orthorhombic Fe2O3 (iron sesquioxide) (space group Imm2) by r2SCAN+U => largest local moment 3.62 μB, μ_0M 0.00 T, energy gain of the FM state over the most stable alternative spin configuration -349 meV per magnetic atom [experimental value: Fe2O3 (α, corundum, R-3c): ordered moment 5 μB (for Fe, approximate, neutron diffraction); Fe2O3 (γ): saturation magnetisation 0.503 T]
CaCuSF (space group P4/nmm) by r2SCAN meta-GGA => max. principal κ_L (300 K, BTE, r2SCAN) 2.49 W/m-K
orthorhombic CuNa5Sb2 (space group Pmma) by HSE06+D3 => calculated E_g (direct) 0.91 eV, calculated band gap including spin-orbit coupling 0.80 eV, ρ 3.90 g/cm³, ΔE vs. competing phases 110 meV atom⁻¹
Bi2O3 (space group Ia-3) by r2SCAN meta-GGA (remark: without LO-TO splitting) => highest-frequency Γ mode without LO–TO splitting 506 cm-1
orthorhombic Sr2OBr2 (space group Ibam) by r2SCAN meta-GGA (remark: or more) => effective hole mass m_h* along the direction of largest mass 50 m₀
tetragonal TcNb3Si8 (space group I4/mmm) by r2SCAN meta-GGA => ρ 5.90 g/cm³, atomisation energy per atom 5.69 eV/atom, N(E_F) 0.232 per eV per atom
cubic Be7C2N2 (space group Fd-3m) by HSE06 hybrid DFT => cell volume per atom 6.7 Å^3/atom
rhombohedral Bi6O6TeBr4 (space group R-3m) by r2SCAN with the gap of HSE06, with independent particles => Im(ñ) of the film at 248 nm 1.85, film refractive index at 248 nm 2.47
orthorhombic Y3As2Se (space group Immm), (010) slab by r2SCAN meta-GGA => electron work function 2.90 eV
rhombohedral Hf4AsN4Br2 (space group R-3m) by r2SCAN+rVV10 => ρ 9.02 g/cm³, ΔE vs. competing phases 29 meV atom⁻¹, atomisation energy per atom 6.50 eV/atom, N(E_F) 0.12 per eV per atom
orthorhombic YB2C4 (space group Cmmm), spin-orbit: if heavy by r2SCAN meta-GGA => ρ_ph(300 K) along the best-conducting direction (r2SCAN, SOC-corrected where applicable) 12.75 μΩ·cm, ratio of worst-direction to best-direction resistivity in r2SCAN, after any SOC correction 1.10, electrical resistivity due to phonon scattering at 77 K in the Ziman approximation, using r2SCAN with any correction for spin-orbit interaction 1.13 μΩ·cm, phonon-limited TCR at 300 K (r2SCAN, including any SOC correction) 0.493 % per K, r2SCAN Drude scattering time τ of electrons at 300 K, including any SOC correction 19.9 fs, Drude plasma frequency from r2SCAN, SOC-corrected where applicable 4.32 eV
monoclinic SnHfO4 (space group P2/c), temperature: 300 by r2SCAN meta-GGA => max. principal κ_L (300 K, BTE, r2SCAN) 18.73 W/m-K, mean κ_lat at 300 K with no phonon–isotope scattering (r2SCAN phonon BTE) 16.07 W/m-K, relative weight of four-phonon processes in the scattering of heat-conducting phonons at 300 K (r2SCAN Boltzmann transport) 2.7 %, phonon mean free path at 50% cumulative lattice thermal conductivity at 300 K (BTE, r2SCAN) 77.2 nm, a-axis lattice thermal conductivity at 300 K (r2SCAN, phonon BTE) 16.69 W/m-K, κ_ph(300 K) parallel to b from the Peierls–Boltzmann equation at the r²SCAN level 12.52 W/m-K
monoclinic NbLuO3 (space group P21) by r2SCAN+rVV10 => ρ 8.64 g/cm³, ΔE vs. competing phases -49 meV atom⁻¹, atomisation energy per atom 7.30 eV/atom
trigonal Cd2Li4GeTe2 (space group P-3m1) by a learned potential, on a structure that the potential relaxed and DFT didn't => volume after relaxation with a machine-learning interatomic potential instead of DFT 22.57 Å^3/atom, MLIP formation energy (MLIP-relaxed structure, no DFT relaxation) -0.703 eV/atom, energy relative to competing phases from a machine-learning potential, on a geometry optimized with the potential but not with DFT 106 meV atom⁻¹
tetragonal TiRa2Si2O8 (space group P4bm) by r2SCAN meta-GGA => cell volume per atom 15.3 Å^3/atom
orthorhombic PdCuSe2Cl (space group Pnma), temperature: 600, bands: hse06, carriers: electrons, doping: 19 by strained cells' stresses (r2SCAN+rVV10) => P-wave modulus (AMSET input) 115 GPa